Computed values

transition-state theory with Eckart tunneling on r2SCAN-D4//ωB97X-D3(BJ) predicts that WOCl4 + N2H4 → W(NH2NH)(OH)Cl4 (addition, gas phase) (remark: not checked against measurements; may be far slower at low pressure) has a log₁₀ of the second-order rate constant (cm³ molecule⁻¹ s⁻¹) in the infinite-pressure limit at 100 °C of -18.8, a log₁₀ of the second-order rate constant (cm³ molecule⁻¹ s⁻¹) in the infinite-pressure limit at 200 °C of -18.1, a log₁₀ of the second-order rate constant (cm³ molecule⁻¹ s⁻¹) in the infinite-pressure limit at 300 °C of -17.6 and a log₁₀ of the second-order rate constant (cm³ molecule⁻¹ s⁻¹) in the infinite-pressure limit at 400 °C of -17.2.
transition-state theory with Eckart tunneling on r2SCAN-D4//ωB97X-D3(BJ) predicts that the gas-phase reaction Mo(MeCp)(CO)2(NO) + Si(OH)(NH2)3 → Mo(OSi(NH2)3)(CO)2(NO) + MeCpH (second reactant: a molecular model of a silanol on nitride; surface modeled: silicon nitride; MeCpH: 1-methylcyclopentadiene) (remark: not checked against measurements; another of the model's groups binds in the highest saddle, which may lie too low; part of the path wasn't followed, so the barrier may be higher) has a log₁₀ of the second-order rate constant (cm³ molecule⁻¹ s⁻¹) in the infinite-pressure limit at 100 °C of -23.4, a log₁₀ of the second-order rate constant (cm³ molecule⁻¹ s⁻¹) in the infinite-pressure limit at 200 °C of -22.1, a log₁₀ of the second-order rate constant (cm³ molecule⁻¹ s⁻¹) in the infinite-pressure limit at 300 °C of -21.2 and a log₁₀ of the second-order rate constant (cm³ molecule⁻¹ s⁻¹) in the infinite-pressure limit at 400 °C of -20.6.
transition-state theory with Eckart tunneling on PW6B95-D3(BJ)//ωB97X-D3(BJ) gives the gas-phase ligand exchange Ti(N(CH3)2)4 + BH3 → TiH(N(CH3)2)3 + BH2N(CH3)2 (remark: not checked against measurements; in ωB97M-V at 300 °C it's limited by collisions, so only an upper bound; overstated, as the saddle lies below the reactants) a log₁₀ of the second-order rate constant (cm³ molecule⁻¹ s⁻¹) in the infinite-pressure limit at 100 °C of -9.2, a log₁₀ of the second-order rate constant (cm³ molecule⁻¹ s⁻¹) in the infinite-pressure limit at 200 °C of -9.2, a log₁₀ of the second-order rate constant (cm³ molecule⁻¹ s⁻¹) in the infinite-pressure limit at 300 °C of -9.1 and a log₁₀ of the second-order rate constant (cm³ molecule⁻¹ s⁻¹) in the infinite-pressure limit at 400 °C of -9.1.
transition-state theory with Eckart tunneling on PBE0-D3(BJ)//ωB97X-D3(BJ) gives the gas-phase protolysis Ru(CH3)Cp(CO)2 + HCl → RuCpCl(CO)2 + CH4 (remark: the same calculation in ωB97M-V missed its lab check on rates; one step's saddle wasn't found in DFT) a log₁₀ of the second-order rate constant (cm³ molecule⁻¹ s⁻¹) in the infinite-pressure limit at 100 °C of -24.2, a log₁₀ of the second-order rate constant (cm³ molecule⁻¹ s⁻¹) in the infinite-pressure limit at 200 °C of -21.9, a log₁₀ of the second-order rate constant (cm³ molecule⁻¹ s⁻¹) in the infinite-pressure limit at 300 °C of -20.3 and a log₁₀ of the second-order rate constant (cm³ molecule⁻¹ s⁻¹) in the infinite-pressure limit at 400 °C of -19.2.
transition-state theory with Eckart tunneling on r2SCAN-D4//ωB97X-D3(BJ) gives the gas-phase oxidative addition WCp2 + HCl → WHCp2Cl (remark: the same calculation in ωB97M-V missed its lab check on rates; needs a change of spin, so may be far slower; overstated, as the saddle lies below the reactants; may be far slower at low pressure; strong spin-orbit coupling is left out) a log10 of the triplet-channel high-pressure limiting rate coefficient in cm³ molecule⁻¹ s⁻¹ at 100 °C of -9.5, a log10 of the triplet-channel high-pressure limiting rate coefficient in cm³ molecule⁻¹ s⁻¹ at 200 °C of -9.8, a log10 of the triplet-channel high-pressure limiting rate coefficient in cm³ molecule⁻¹ s⁻¹ at 300 °C of -10.2 and a log10 of the triplet-channel high-pressure limiting rate coefficient in cm³ molecule⁻¹ s⁻¹ at 400 °C of -10.6.
transition-state theory with Eckart tunneling on r2SCAN-D4//ωB97X-D3(BJ) predicts that the gas-phase reaction HfCpCl3 + cyclo[OSiH2OSiH2OSiH2OSiH2] → Hf(OSiH2OSiH2OSiH2OSiH2Cl)CpCl2 (second reactant: a molecular model of a siloxane ring of four Si; surface modeled: silica) (remark: not checked against measurements; part of the path wasn't followed, so the barrier may be higher) has a log₁₀ of the second-order rate constant (cm³ molecule⁻¹ s⁻¹) in the infinite-pressure limit at 100 °C of -26.8, a log₁₀ of the second-order rate constant (cm³ molecule⁻¹ s⁻¹) in the infinite-pressure limit at 200 °C of -24.8, a log₁₀ of the second-order rate constant (cm³ molecule⁻¹ s⁻¹) in the infinite-pressure limit at 300 °C of -23.4 and a log₁₀ of the second-order rate constant (cm³ molecule⁻¹ s⁻¹) in the infinite-pressure limit at 400 °C of -22.4.
transition-state theory with Eckart tunneling on ωB97M-V//ωB97X-D3(BJ) gives the gas-phase reaction HCl + cyclo[NHSiH2NHSiH2] → NH2SiH2NHSiH2Cl (second reactant: a molecular model of a silazane ring of two Si; surface modeled: silicon nitride) (remark: not checked against measurements; a structure keeps a stray imaginary mode) a log₁₀ of the second-order rate constant (cm³ molecule⁻¹ s⁻¹) in the infinite-pressure limit at 100 °C of -16.5, a log₁₀ of the second-order rate constant (cm³ molecule⁻¹ s⁻¹) in the infinite-pressure limit at 200 °C of -15.8, a log₁₀ of the second-order rate constant (cm³ molecule⁻¹ s⁻¹) in the infinite-pressure limit at 300 °C of -15.4 and a log₁₀ of the second-order rate constant (cm³ molecule⁻¹ s⁻¹) in the infinite-pressure limit at 400 °C of -15.1.
transition-state theory with Eckart tunneling on PBE0-D3(BJ)//ωB97X-D3(BJ) gives the gas-phase abstraction Ru(C2H5)Cp(CO)2 + NH2 → Ru(CH3CH)Cp(CO)2 + NH3 (remark: not checked against measurements) a log₁₀ of the second-order rate constant (cm³ molecule⁻¹ s⁻¹) in the infinite-pressure limit at 100 °C of -12.8, a log₁₀ of the second-order rate constant (cm³ molecule⁻¹ s⁻¹) in the infinite-pressure limit at 200 °C of -12.9, a log₁₀ of the second-order rate constant (cm³ molecule⁻¹ s⁻¹) in the infinite-pressure limit at 300 °C of -12.9 and a log₁₀ of the second-order rate constant (cm³ molecule⁻¹ s⁻¹) in the infinite-pressure limit at 400 °C of -12.9.
transition-state theory with Eckart tunneling on r2SCAN-D4//ωB97X-D3(BJ) gives the gas-phase reaction Hf(CH3O)3Cp + SiH3NHSiH3 → Hf(N(SiH3)2)(CH3O)2Cp + CH3OH (second reactant: a molecular model of an imide bridge; surface modeled: silicon nitride) (remark: not checked against measurements) a log₁₀ of the second-order rate constant (cm³ molecule⁻¹ s⁻¹) in the infinite-pressure limit at 100 °C of -20.2, a log₁₀ of the second-order rate constant (cm³ molecule⁻¹ s⁻¹) in the infinite-pressure limit at 200 °C of -19.5, a log₁₀ of the second-order rate constant (cm³ molecule⁻¹ s⁻¹) in the infinite-pressure limit at 300 °C of -19.0 and a log₁₀ of the second-order rate constant (cm³ molecule⁻¹ s⁻¹) in the infinite-pressure limit at 400 °C of -18.6.
transition-state theory with Eckart tunneling on ωB97M-V//ωB97X-D3(BJ) predicts that the gas-phase reaction Hf(CH3O)(MeCp)2(CH3) + SiH3NHSiH3 → Hf(N(SiH3)2)(CH3O)(MeCp)2 + CH4 (second reactant: a molecular model of an imide bridge; surface modeled: silicon nitride) (remark: not checked against measurements) has a log₁₀ of the second-order rate constant (cm³ molecule⁻¹ s⁻¹) in the infinite-pressure limit at 100 °C of -30.1, a log₁₀ of the second-order rate constant (cm³ molecule⁻¹ s⁻¹) in the infinite-pressure limit at 200 °C of -27.6, a log₁₀ of the second-order rate constant (cm³ molecule⁻¹ s⁻¹) in the infinite-pressure limit at 300 °C of -25.9 and a log₁₀ of the second-order rate constant (cm³ molecule⁻¹ s⁻¹) in the infinite-pressure limit at 400 °C of -24.6.
transition-state theory with Eckart tunneling on CCSD(T)//ωB97X-D3(BJ) gives the gas-phase reaction HF + Si(OH)3(Si(OH)3) → SiH(OH)3 + SiF(OH)3 (second reactant: a molecular model of an oxygen vacancy, which is an Si-Si bond; surface modeled: silica) (remark: not checked against measurements) a log₁₀ of the second-order rate constant (cm³ molecule⁻¹ s⁻¹) in the infinite-pressure limit at 100 °C of -30.3, a log₁₀ of the second-order rate constant (cm³ molecule⁻¹ s⁻¹) in the infinite-pressure limit at 200 °C of -26.8, a log₁₀ of the second-order rate constant (cm³ molecule⁻¹ s⁻¹) in the infinite-pressure limit at 300 °C of -24.5 and a log₁₀ of the second-order rate constant (cm³ molecule⁻¹ s⁻¹) in the infinite-pressure limit at 400 °C of -22.8.
transition-state theory with Eckart tunneling on ωB97M-V//ωB97X-D3(BJ) predicts that the gas-phase oxidative addition MoCp2 + SiH2Cl2 → Mo(SiH2Cl)Cp2Cl (remark: this method missed its lab check on rates; needs a change of spin, so may be far slower; overstated, as the saddle lies below the reactants; may be far slower at low pressure) has a log10 of the triplet-channel high-pressure limiting rate coefficient in cm³ molecule⁻¹ s⁻¹ at 100 °C of -15.7, a log10 of the triplet-channel high-pressure limiting rate coefficient in cm³ molecule⁻¹ s⁻¹ at 200 °C of -15.6, a log10 of the triplet-channel high-pressure limiting rate coefficient in cm³ molecule⁻¹ s⁻¹ at 300 °C of -15.4 and a log10 of the triplet-channel high-pressure limiting rate coefficient in cm³ molecule⁻¹ s⁻¹ at 400 °C of -15.3.
transition-state theory with Eckart tunneling on PW6B95-D3(BJ)//ωB97X-D3(BJ) gives the gas-phase reaction CH3C(O)OH + cyclo[OSiH2OSiH2OSiH2] → CH3C(O)OSiH2OSiH2OSiH2OH (second reactant: a molecular model of a siloxane ring of three Si; surface modeled: silica) (remark: not checked against measurements) a log₁₀ of the second-order rate constant (cm³ molecule⁻¹ s⁻¹) in the infinite-pressure limit at 100 °C of -22.9, a log₁₀ of the second-order rate constant (cm³ molecule⁻¹ s⁻¹) in the infinite-pressure limit at 200 °C of -21.2, a log₁₀ of the second-order rate constant (cm³ molecule⁻¹ s⁻¹) in the infinite-pressure limit at 300 °C of -20.0 and a log₁₀ of the second-order rate constant (cm³ molecule⁻¹ s⁻¹) in the infinite-pressure limit at 400 °C of -19.2.
transition-state theory with Eckart tunneling on r2SCAN-D4//ωB97X-D3(BJ) predicts that the homogeneous gas-phase protolytic reaction between TaCl5 and HCOOH producing Ta(HCOO)Cl4 and HCl (remark: the same calculation in ωB97M-V missed its lab check on rates) has a log₁₀ of the second-order rate constant (cm³ molecule⁻¹ s⁻¹) in the infinite-pressure limit at 100 °C of -13.7, a log₁₀ of the second-order rate constant (cm³ molecule⁻¹ s⁻¹) in the infinite-pressure limit at 200 °C of -13.6, a log₁₀ of the second-order rate constant (cm³ molecule⁻¹ s⁻¹) in the infinite-pressure limit at 300 °C of -13.5 and a log₁₀ of the second-order rate constant (cm³ molecule⁻¹ s⁻¹) in the infinite-pressure limit at 400 °C of -13.4.
transition-state theory with Eckart tunneling on PBE0-D3(BJ)//ωB97X-D3(BJ) predicts that the gas-phase reaction Si(CH3)3(N(CH3)2) + Si(OCH3)(OSiH3)3 → Si(CH3)3(OCH3) + Si(OSiH3)3(N(CH3)2) (second reactant: a molecular model of a methoxy group; surface modeled: silica) (remark: not checked against measurements; part of the path wasn't followed, so the barrier may be higher) has a log₁₀ of the second-order rate constant (cm³ molecule⁻¹ s⁻¹) in the infinite-pressure limit at 100 °C of -30.1, a log₁₀ of the second-order rate constant (cm³ molecule⁻¹ s⁻¹) in the infinite-pressure limit at 200 °C of -27.9, a log₁₀ of the second-order rate constant (cm³ molecule⁻¹ s⁻¹) in the infinite-pressure limit at 300 °C of -26.3 and a log₁₀ of the second-order rate constant (cm³ molecule⁻¹ s⁻¹) in the infinite-pressure limit at 400 °C of -25.2.
transition-state theory with Eckart tunneling on r2SCAN-D4//ωB97X-D3(BJ) predicts that the gas-phase reaction HfCpCl3 + SiF(OSiH3)3 → HfCpCl2F + SiCl(OSiH3)3 (second reactant: a molecular model of a fluoride; surface modeled: silica) (remark: not checked against measurements; another of the model's groups binds in the highest saddle, which may lie too low) has a log₁₀ of the second-order rate constant (cm³ molecule⁻¹ s⁻¹) in the infinite-pressure limit at 100 °C of -27.4, a log₁₀ of the second-order rate constant (cm³ molecule⁻¹ s⁻¹) in the infinite-pressure limit at 200 °C of -25.4, a log₁₀ of the second-order rate constant (cm³ molecule⁻¹ s⁻¹) in the infinite-pressure limit at 300 °C of -24.1 and a log₁₀ of the second-order rate constant (cm³ molecule⁻¹ s⁻¹) in the infinite-pressure limit at 400 °C of -23.1.
transition-state theory with Eckart tunneling on CCSD(T)//ωB97X-D3(BJ) gives the Zn(CH3CH)(C2H5) + H2 abstraction channel of the gas-phase H + Zn(C2H5)2 reaction (remark: this method's rates of abstraction were about tenfold off measurements; its basis overbinds saddles with such heavy atoms, so the barrier is probably too low) a log₁₀ of the second-order rate constant (cm³ molecule⁻¹ s⁻¹) in the infinite-pressure limit at 100 °C of -13.5, a log₁₀ of the second-order rate constant (cm³ molecule⁻¹ s⁻¹) in the infinite-pressure limit at 200 °C of -12.9, a log₁₀ of the second-order rate constant (cm³ molecule⁻¹ s⁻¹) in the infinite-pressure limit at 300 °C of -12.5 and a log₁₀ of the second-order rate constant (cm³ molecule⁻¹ s⁻¹) in the infinite-pressure limit at 400 °C of -12.1.
transition-state theory with Eckart tunneling on r2SCAN-D4//ωB97X-D3(BJ) predicts that the vapor-phase oxidative addition (OA) step IrCl(CO)3 + H2O → IrH(OH)Cl(CO)3 (remark: the same calculation in ωB97M-V missed its lab check on rates; may be far slower at low pressure) has a log₁₀ of the second-order rate constant (cm³ molecule⁻¹ s⁻¹) in the infinite-pressure limit at 100 °C of -35.3, a log₁₀ of the second-order rate constant (cm³ molecule⁻¹ s⁻¹) in the infinite-pressure limit at 200 °C of -30.8, a log₁₀ of the second-order rate constant (cm³ molecule⁻¹ s⁻¹) in the infinite-pressure limit at 300 °C of -27.7 and a log₁₀ of the second-order rate constant (cm³ molecule⁻¹ s⁻¹) in the infinite-pressure limit at 400 °C of -25.5.
transition-state theory with Eckart tunneling on PBE0-D3(BJ)//ωB97X-D3(BJ) gives the gas-phase oxidative addition RhCl(CO) + H2 → RhH2Cl(CO) (remark: the same calculation in ωB97M-V missed its lab check on rates; spin-contaminated; needs a change of spin, so may be far slower; may be far slower at low pressure) a log10 of the HPL rate coefficient (cm³ molecule⁻¹ s⁻¹) on the singlet PES at 100 °C of -11.7, a log10 of the HPL rate coefficient (cm³ molecule⁻¹ s⁻¹) on the singlet PES at 200 °C of -11.0, a log10 of the HPL rate coefficient (cm³ molecule⁻¹ s⁻¹) on the singlet PES at 300 °C of -10.6 and a log10 of the HPL rate coefficient (cm³ molecule⁻¹ s⁻¹) on the singlet PES at 400 °C of -10.2.
transition-state theory with Eckart tunneling on PW6B95-D3(BJ)//ωB97X-D3(BJ) gives MoO2I2 + HCHO → Mo(HCOO)(OH)I2 (addition, gas phase) (remark: not checked against measurements; needs a change of spin, so may be far slower; may be far slower at low pressure; a path in another spin may be far faster) a log10 of the HPL rate coefficient (cm³ molecule⁻¹ s⁻¹) on the singlet PES at 100 °C of -42.1, a log10 of the HPL rate coefficient (cm³ molecule⁻¹ s⁻¹) on the singlet PES at 200 °C of -36.9, a log10 of the HPL rate coefficient (cm³ molecule⁻¹ s⁻¹) on the singlet PES at 300 °C of -33.3 and a log10 of the HPL rate coefficient (cm³ molecule⁻¹ s⁻¹) on the singlet PES at 400 °C of -30.7.
transition-state theory with Eckart tunneling on r2SCAN-D4//ωB97X-D3(BJ) predicts that the gas-phase reaction MoCl5 + cyclo[NHSiH2NHSiH2] → Mo(NHSiH2NHSiH2Cl)Cl4 (second reactant: a molecular model of a silazane ring of two Si; surface modeled: silicon nitride) (remark: not checked against measurements; a structure keeps a stray imaginary mode; overstated, as the saddle lies below the reactants) has a log₁₀ of the second-order rate constant (cm³ molecule⁻¹ s⁻¹) in the infinite-pressure limit at 100 °C of -10.1, a log₁₀ of the second-order rate constant (cm³ molecule⁻¹ s⁻¹) in the infinite-pressure limit at 200 °C of -11.2, a log₁₀ of the second-order rate constant (cm³ molecule⁻¹ s⁻¹) in the infinite-pressure limit at 300 °C of -12.0 and a log₁₀ of the second-order rate constant (cm³ molecule⁻¹ s⁻¹) in the infinite-pressure limit at 400 °C of -12.6.
transition-state theory with Eckart tunneling on r2SCAN-D4//ωB97X-D3(BJ) predicts that the gas-phase ligand exchange TiF4 + SiH2I2 → TiF3I + SiH2FI (remark: not checked against measurements) has a log₁₀ of the second-order rate constant (cm³ molecule⁻¹ s⁻¹) in the infinite-pressure limit at 100 °C of -23.2, a log₁₀ of the second-order rate constant (cm³ molecule⁻¹ s⁻¹) in the infinite-pressure limit at 200 °C of -21.3, a log₁₀ of the second-order rate constant (cm³ molecule⁻¹ s⁻¹) in the infinite-pressure limit at 300 °C of -20.1 and a log₁₀ of the second-order rate constant (cm³ molecule⁻¹ s⁻¹) in the infinite-pressure limit at 400 °C of -19.2.
transition-state theory with Eckart tunneling on r2SCAN-D4//ωB97X-D3(BJ) predicts that the gas-phase ligand exchange VOCl3 + BH3 → VH(O)Cl2 + BH2Cl (remark: not checked against measurements; overstated, as the saddle lies below the reactants) has a log₁₀ of the second-order rate constant (cm³ molecule⁻¹ s⁻¹) in the infinite-pressure limit at 100 °C of -14.6, a log₁₀ of the second-order rate constant (cm³ molecule⁻¹ s⁻¹) in the infinite-pressure limit at 200 °C of -13.1, a log₁₀ of the second-order rate constant (cm³ molecule⁻¹ s⁻¹) in the infinite-pressure limit at 300 °C of -12.4 and a log₁₀ of the second-order rate constant (cm³ molecule⁻¹ s⁻¹) in the infinite-pressure limit at 400 °C of -12.2.
transition-state theory with Eckart tunneling on r2SCAN-D4//ωB97X-D3(BJ) gives the gas-phase abstraction Ru(chd)(CO)3 + OH → Ru(cyclo[CH2CHCHCHCHCH])(CO)3 + H2O (chd: 1,3-cyclohexadiene) (remark: not checked against measurements; overstated, as the saddle lies below the reactants) a log₁₀ of the second-order rate constant (cm³ molecule⁻¹ s⁻¹) in the infinite-pressure limit at 100 °C of -9.3, a log₁₀ of the second-order rate constant (cm³ molecule⁻¹ s⁻¹) in the infinite-pressure limit at 200 °C of -9.6, a log₁₀ of the second-order rate constant (cm³ molecule⁻¹ s⁻¹) in the infinite-pressure limit at 300 °C of -10.0 and a log₁₀ of the second-order rate constant (cm³ molecule⁻¹ s⁻¹) in the infinite-pressure limit at 400 °C of -10.3.